Simulation summary

crystal	symmetry	system	method	remark	result
tetragonal O₄SiZr	I4₁/amd, #141	Si monovacancy complexed with an O monovacancy (V_Si–V_O)	HSE06 hybrid DFT	v_O–v_Si(+2) can rearrange into a lower defect; the host may rearrange around v_O–v_Si(+2); v_O–v_Si can rearrange into a lower defect; v_Si(0) can rearrange into a lower defect; the host may rearrange around v_Si(0); v_Si can rearrange into a lower defect	E_bind (V_O•• + V_Si× ⇌ (V_O–V_Si)••, > 0 is attractive) 3.14 eV
AlAs	-	Al monovacancy complexed with Al-site Si (V_Al–Si_Al)	HSE06 hybrid DFT	Si_Al–v_Al can rearrange into a lower defect; v_Al(+1) can rearrange into a lower defect; v_Al can rearrange into a lower defect	E_bind (E_F at the VBM, > 0 is attractive) 0.07 eV
α-CaF₂	-	F monovacancy complexed with a Ca monovacancy (V_F–V_Ca)	r2SCAN meta-GGA	the host may rearrange around v_Ca–v_F(+1); the host may rearrange around v_Ca(0)	E_bind (V_Ca× + V_F• ⇌ (V_Ca–V_F)•, > 0 is attractive) 0.68 eV
4H-CSi	-	C on the Si site complexed with Si-site Al (C_Si–Al_Si)	r2SCAN meta-GGA	-	E_bind (Al_Si′ + C_Si× ⇌ (Al_Si–C_Si)′, > 0 is attractive) 0.00 eV
AlN	-	Al-site Sc complexed with Al-site Hf (Sc_Al–Hf_Al)	HSE06 hybrid DFT	-	E_bind (Hf_Al• + Sc_Al× ⇌ (Hf_Al–Sc_Al)•, > 0 is attractive) 0.01 eV; E_bind (Hf_Al× + Sc_Al× ⇌ (Hf_Al–Sc_Al)×, > 0 is attractive) 0.52 eV; E_bind (Hf_Al′ + Sc_Al× ⇌ (Hf_Al–Sc_Al)′, > 0 is attractive) 0.78 eV
monoclinic GaInO₄Zn	P2/m, #10	F at an interstitial site complexed with Zn-site Al (Fᵢ–Al_Zn), an ordered alloy	HSE06 hybrid DFT	the host may rearrange around Al_Zn–F_i(+1); F_i can rearrange into a lower defect	E_bind (Al_Zn• + Fᵢ× ⇌ (Al_Zn–Fᵢ)•, > 0 is attractive) 0.33 eV
α-quartz SiO2	P3221	Mg on Si's site next to a vacancy of O	r2SCAN meta-GGA	-	E_bind (Mg_Si′ + V_O•• ⇌ (Mg_Si–V_O)•, > 0 is attractive) 4.06 eV; E_bind (Mg_Si′ + V_O× ⇌ (Mg_Si–V_O)′, > 0 is attractive) 2.57 eV; E_bind (Mg_Si′′ + V_O× ⇌ (Mg_Si–V_O)′′, > 0 is attractive) 0.54 eV
monoclinic HfO₂	P2₁/c, #14	H at an interstitial site complexed with an O monovacancy (Hᵢ–V_O)	r2SCAN meta-GGA	-	E_bind (V_O•• + Hᵢ• ⇌ (V_O–Hᵢ)•••, > 0 is attractive) -0.24 eV; E_bind (V_O× + Hᵢ′ ⇌ (V_O–Hᵢ)′, > 0 is attractive) 0.77 eV; E_bind (V_O′ + Hᵢ′ ⇌ (V_O–Hᵢ)′′, > 0 is attractive) 0.67 eV
monoclinic O₂Zr	P2₁/c, #14	O-site N complexed with O-site F (N_O–F_O)	HSE06 hybrid DFT	-	E_bind (F_O• + N_O•• ⇌ (F_O–N_O)•••, > 0 is attractive) -0.23 eV; E_bind (F_O• + N_O′ ⇌ (F_O–N_O)×, > 0 is attractive) 0.31 eV; E_bind (F_O× + N_O′ ⇌ (F_O–N_O)′, > 0 is attractive) 0.19 eV
β-Si3N4	P63/m	Hf on Si's site next to a vacancy of Si	HSE06 hybrid DFT	Hf_Si–v_Si(-4) may not be converged; Hf_Si–v_Si can rearrange into a lower defect; v_Si(-4) may not be converged; v_Si can rearrange into a lower defect	E_bind (Hf_Si× + V_Si′′′′ ⇌ (Hf_Si–V_Si)′′′′, > 0 is attractive) 2.35 eV
wurtzite GaN	P63mc	Cd on Ga's site next to F on N's site	r2SCAN meta-GGA	-	E_bind (Cd_Ga′ + F_N•• ⇌ (Cd_Ga–F_N)•, > 0 is attractive) 1.58 eV; E_bind (Cd_Ga′ + F_N× ⇌ (Cd_Ga–F_N)′, > 0 is attractive) 0.82 eV
monoclinic HfO₄Zr	Pc, #7	Hf-site Ta complexed with Hf-site Al (Ta_Hf–Al_Hf), an ordered alloy	HSE06 hybrid DFT	-	E_bind (E_F at midgap, > 0 is attractive) 0.39 eV; E_bind (neutral pair from neutral constituents, > 0 is attractive) 3.99 eV
2H-Se₂W	-	H at an interstitial site complexed with a W monovacancy (Hᵢ–V_W)	HSE06 hybrid DFT	-	E_bind (V_W× + Hᵢ• ⇌ (V_W–Hᵢ)•, > 0 is attractive) 0.59 eV; E_bind (V_W′ + Hᵢ• ⇌ (V_W–Hᵢ)×, > 0 is attractive) 1.03 eV; E_bind (V_W′′ + Hᵢ• ⇌ (V_W–Hᵢ)′, > 0 is attractive) 1.58 eV; E_bind (V_W′′ + Hᵢ× ⇌ (V_W–Hᵢ)′′, > 0 is attractive) 1.79 eV
monoclinic Ga₂O₃	-	O self-interstitial complexed with Ga-site Hf (Oᵢ–Hf_Ga)	HSE06 hybrid DFT	-	E_bind (Fermi level at the host's own trapped hole's level, > 0 is attractive) -0.18 eV; E_bind (E_F at midgap, > 0 is attractive) 0.39 eV; E_bind (E_F at the CBM, > 0 is attractive) 2.10 eV; E_bind (neutral pair from neutral constituents, > 0 is attractive) 1.96 eV
C	Fd-3m	P on C's site next to Si on C's site	HSE06 hybrid DFT	-	E_bind (P_C• + Si_C× ⇌ (P_C–Si_C)•, > 0 is attractive) -1.85 eV; E_bind (P_C× + Si_C× + e⁻ ⇌ (P_C–Si_C)′, > 0 is attractive) -1.01 eV
rutile O₂Sn	-	H at an interstitial site complexed with an O monovacancy (Hᵢ–V_O)	r2SCAN meta-GGA	-	E_bind (V_O•• + Hᵢ• ⇌ (V_O–Hᵢ)•••, > 0 is attractive) -0.61 eV